Calculated properties

r2SCAN gives Sb substituting for Si at the coincidence interface of tetragonal WSi₂(110) with N-terminated TiN(111) (solute on the most compressed Si site, one per 0.71 nm², 4:9 cell match, 0.2° rotation, TiN strain 1.2% and 0.4%) (remark: not checked against measurements; an idealized interface, with no sites tried inside the TiN) a segregation energy from a substitutional site in bulk WSi2 (negative if bound) of 0.74 eV.
CCSD(T)//ωB97X-D3(BJ) gives the gas-phase dissociative ionization e⁻ + RuCpH(CO) → RuCp(CO) + H⁺ + 2 e⁻ (remark: not checked against measurements; some of this molecule's thresholds have a large triples correction) a thermochemical threshold energy at 0 K of 16.66 eV.
r2SCAN predicts that N replacing O neighboring N replacing O in bixbyite scandia (charge +3, C1 symmetry, local vibrational mode: the only one, mainly a stretch of N-N) (remark: its lab check passed, but had no case like this) has a harmonic wavenumber of 1898 cm-1 and a harmonic wavenumber (¹⁵N in place of ¹⁴N at both of the defect's N) of 1834 cm-1.
r2SCAN gives Au diffusing interstitially in anatase (titanium dioxide) (path: the lowest for long-range travel, charge +1) (remark: not checked against measurements) a lowest principal value of the saddle's elastic dipole less the ground state's orientation average (positive if it expands the crystal) of -6.2 eV, a middle principal value of the saddle's elastic dipole less the ground state's orientation average (positive if it expands the crystal) of 2.5 eV and a highest principal value of the saddle's elastic dipole less the ground state's orientation average (positive if it expands the crystal) of 17.1 eV.
CCSD(T)//ωB97X-D3(BJ) predicts that the gas-phase dissociative ionization e⁻ + Te(CF3)2 → Te(CF3) + CF3⁺ + 2 e⁻ (remark: not checked against measurements) has a thermochemical threshold energy at 0 K of 11.18 eV.
HSE06 predicts that Ta replacing Hf neighboring Y replacing Hf in ordered Hf₀.₅Zr₀.₅O₂ (No. 7) (polar orthorhombic phase, Hf and Zr in alternate (001) planes, charge +1, spin 1/2, about C1 symmetry, nucleus: Zr with 7 O at 2.04 to 2.26 Å, 3.13 Å from the atom with the most spin) (remark: a lower, rearranged state exists; the isotropic part is numerically unsure by about 3 MHz; the isotropic part lacks core polarization) has an isotropic ⁹¹Zr hyperfine coupling a of 4.82 MHz.
r2SCAN+rVV10 gives the band of the antisymmetric N-H stretch of NH2 bonded to two Rh (2 modes per cell) at the reacting site after the step N2H4 → NH2* + NH2* (N2H4 dissociates at its N-N bond) on Rh(111) (clean) (in-plane cell area of 1.0 nm²) (remark: such values missed their lab check in r2SCAN+rVV10; the product may have lower forms) a harmonic wavenumber (intensity-weighted mean) of 3495 cm-1, an anharmonic wavenumber (Morse estimate) of 3326 cm-1 and a harmonic wavenumber with D in place of H of 2577 cm-1.
LAK on r2SCAN geometries predicts that an O atom (neighbours Ga at 1.87 Å (which has 3 O), Zn at 1.88 Å (3 O), Zn at 2.10 Å (4 O), Zn at 2.23 Å (4 O); 4.03 Å from the defect) at an O vacancy holding one H (charge 0; as H on metal; the missing O was bonded to 2 Ga and 2 Zn; nearest metals Zn at 2.0 Å, Zn at 2.1 Å, Ga at 2.1 Å, Ga at 2.3 Å and Zn at 3.1 Å) in amorphous In-Ga-Zn-O (In:Ga:Zn = 1:3:6) (remark: not checked against measurements; a learned potential made the glass; this form is never the stable one in HSE06) has an isotropic ¹⁷O hyperfine coupling of -40.2 MHz, a principal ¹⁷O hyperfine value (smallest in size) of -27.6 MHz, a principal ¹⁷O hyperfine value (middle in size) of -27.9 MHz and a principal ¹⁷O hyperfine value (largest in size) of -65.2 MHz.